r²SCAN+rVV10 predicts that BiNbO4 in No. 88 has a CBM effective mass of 1.00 m₀. r²SCAN+D3(BJ)-ATM predicts that CsSbF4 in C2 has an E_form of -2.74 eV/atom. AM05 gives Ba6Zn6Ge3Sn2Si in P-62m a calculated energy gap of 0.00 eV. optPBE-vdW predicts that the (1 0 0) surface of Nb8Mn in No. 139 (19.3 Å film) has a DOS near E_F (about ±0.2 eV) of 1.106 states/eV per atom. DFT-HSE06 gives Cs2ThI4Br2 in No. 139 a CBM effective mass of 0.98 m₀. DFT-r2SCAN predicts that a neutral B interstitial in TiIrAl3 in Pm-3m (30-atom cell) has a maximum host-atom displacement of 0.036 Å. M06-SX predicts that Ba4Mg4As3PO2 in No. 38 has a calculated energy gap of 0.96 eV. DFT (LDA) gives the (10-10) surface of YSc2Pd4In in R-3m (6.7 Å film) (remark: doubtful: it includes the strain energy of another functional's geometry) a surface energy of 1.65 J m⁻². DFT-r2SCAN gives Al-site Ge (next to 1 Ni and 7 Ru) in Ru6NiAl7 in No. 148 (1 in 14) a substitution energy E_sub of 0.57 eV. r²SCAN+D3(BJ) predicts that HfZrI2Br2Cl2 in C2 has an alloy formation enthalpy from the C2 parent compounds HfZrI4Cl2 and HfZrBr4Cl2 of 0.883 meV per atom. DFT-PBEsol gives the (0 0 1) surface of RbSmC2O6 in No. 15 (10.0 Å film) a vacuum work function of 5.40 eV. r²SCAN+SOC predicts that the (010) surface of W2GeSi3 in P21/m (9.1 Å film) (remark: doubtful) has a DOS near E_F (about ±0.2 eV) of 0.480 states/eV per atom. DFT-PBEsol predicts that Ag-site Te in AgC2N3 in No. 62 (1 in 8) (remark: doubtful) has a net spin magnetic moment per cell of 1 Bohr magnetons. DFT-r2SCAN predicts that the (10-10) surface of ScZr3Ru4 in R-3m (5.3 Å film) has a vacuum work function of 3.56 eV. DFT (LDA) predicts that the (0 1 0) surface of Cu2SnS3 in No. 44 (5.7 Å film) has a calculated energy gap of 0.47 eV. DFT-HSE06 gives Co substituting for Ni (site 3 of 3) in LaY2Ni9 in C2/m (1 in 27) (remark: doubtful: the cells may be in different spin or electronic states, so their differences needn't come from the stated change) a substitution energy E_sub of -3.23 eV.